First-principles data

r2SCAN+D4 predicts that Ga2IBr (Cm) has a net moment of 0.00 μB per atom. linear response in PBEsol predicts that hexagonal CaGa2 (P6_3/mmc, No. 194) has an electron-phonon coupling λ of 0.13. r2SCAN+rVV10 predicts that YBi2Te (P4/nmm) has a net moment of 0.00 μB per atom. LDA predicts that Mg3NiPt2Sn3 (I-4m2) has a volume of 19.3 Å³ per atom. r2SCAN+rVV10 gives monoclinic F5KOW (Cm, No. 8) a net moment of 0.00 μB per atom. r2SCANh predicts that LuCrSeS (Cm) has a band gap by r2SCANh of 1.20 eV and an excess of the least direct gap over the band gap by r2SCANh of 0.26 eV. r²SCAN gives hexagonal BeSnTh (P6_3/mmc, No. 194) a volume of 22.6 Å³ per atom. r²SCAN predicts that rhombohedral GeInRh3Se2 (R-3m, No. 166) has a volume of 17.8 Å³ per atom. r²SCAN predicts that orthorhombic AlB4Sc (Pbam, No. 55) has a calculated band gap of 0.00 eV. GGA-PBEsol predicts that CInSc2 MAX phase has an energy of formation of -0.59 eV per atom. r2SCAN+rVV10 gives Sr2Cd2As3 (C2/m) a density-of-states mass of the electrons of 0.39 mₑ, an electron mass in the lightest direction of 0.18 mₑ, an electron mass in the heaviest direction of 0.60 mₑ, an electrons' distance to the next band at their edge of 0.88 eV, a density-of-states mass of the holes of 0.98 mₑ and a hole mass in the lightest direction of 0.16 mₑ. r2SCAN, for the best-conducting or the mean polarisation predicts that TiRh3 (Pm-3m) has an energy of the lowest plasmon for the best-conducting or the mean polarisation of 9.71 eV. r²SCAN predicts that D022 Ni3V has a density of 8.68 g/cm³, an energy above competing phases of -47 meV/atom, a cohesive energy of 4.88 eV/atom and a states at Fermi level of 0.55 per eV per atom. GGA-PBEsol predicts that tetragonal CuMgSn (P4/nmm, No. 129) has a net moment of 0.00 μB per atom. r²SCAN gives tetragonal CoIn5Y (P4/mmm, No. 123) a lowest plasma frequency of any direction of 3.45 eV, a highest plasma frequency of any direction of 4.77 eV, a root-mean-square Fermi velocity of 7.24 10⁵ m/s, a resistivity times mean free path of 19.2 10⁻¹⁶ Ω m², a resistivity times mean free path, along the best axis of 16.5 10⁻¹⁶ Ω m² and a resistivity times mean free path, along the worst axis of 29.1 10⁻¹⁶ Ω m². LDA predicts that hexagonal Re3Tc (P6_3/mmc, No. 194) has a density of 19.20 g/cm³ and a states at Fermi level of 0.82 per eV per atom. GGA-PBEsol gives fluorite-type PtSn2 a resistivity at 300 K of a square wire 8 nm wide of 22.3 μΩ cm. r2SCAN, of the electrons alone, at long wavelengths gives orthorhombic BiClSe (Pnma, No. 62) a birefringence of 0.518 and a refractive index of 2.898. r2SCAN+D4 predicts that orthorhombic HfIP (Pmmn, No. 59) has an energy of formation of -1.09 eV per atom. r²SCAN predicts that rhombohedral F6Mg2NaTl (R3, No. 146) has a volume of 12.7 Å³ per atom. r²SCAN gives orthorhombic Ga3S4 (Pnnm, No. 58) an energy of formation of -0.78 eV per atom. HSE gives cubic CeCs2I6 (Fm-3m, No. 225) a calculated least direct gap of 1.84 eV. r²SCAN gives tetragonal Ga3KSn (I4mm, No. 107) an energy of formation of -0.19 eV per atom. GGA-PBEsol predicts that tetragonal CdInPt (I4/mmm, No. 139) has a resistivity at 300 K of 8.8 μΩ cm.